{"formula": "Ga14Cu6Ni12Sc6Ge", "sg": "Pm-3, cubic", "case": "plane: (1 1 0), along: 0 0 1", "xc": "r²SCAN", "shear strength of the perfect crystal [GPa]": 11.5, "shear strain corresponding to the ideal shear strength [%]": 20}
{"formula": "Sc2WNiOs4B2", "sg": "P4/mbm", "case": "plane: (0 0 1), along: 1 0 0", "xc": "GGA-PBEsol", "shear strength of the perfect crystal [GPa]": 29.9, "shear strain corresponding to the ideal shear strength [%]": 25}
{"formula": "Mg3NiO4", "sg": "I4/mmm", "case": "plane: (0 0 1), along: 1 0 0", "xc": "GGA-PBEsol", "shear strength of the perfect crystal [GPa]": 26.5, "shear strain corresponding to the ideal shear strength [%]": 28}
{"formula": "Al2FeB2", "sg": "P4/mbm, tetragonal", "case": "plane: (0 0 1), along: 1 0 0", "xc": "GGA-PBEsol", "shear strength of the perfect crystal [GPa]": 17.9, "shear strain corresponding to the ideal shear strength [%]": 22}
{"formula": "TaBeB", "sg": "P-6m2", "case": "plane: (0 0 1), along: 9 1 0", "xc": "r²SCAN", "shear strength of the perfect crystal [GPa]": 49.2, "shear strain corresponding to the ideal shear strength [%]": 25}